Computed values

| Crystal | Case | Method | Remark | M_tot per cell [μ_B] | Maximum local spin moment [μ_B] |
|---|---|---|---|---|---|
| 4H-GeC | neutral Ge-site vacancy (site 2 of 2), 32-atom supercell | PBEsol+D3(BJ) | doubtful | 0.437 | 0.166 |